Simulation summary

Formula & Space group & System & Method & Minimum Ge–Ge distance at maximum stress among atoms that are neighbors in the unstrained crystal [Å] & Length of the longest original Ge–Ge bond at the stress maximum [Å] \\
\hline
hexagonal germanium (Ge) & P6$_3$/mmc & hexagonal-diamond structure, in tension along [10-10], other stresses relaxed & r2SCAN meta-GGA & 2.49 & 2.83 \\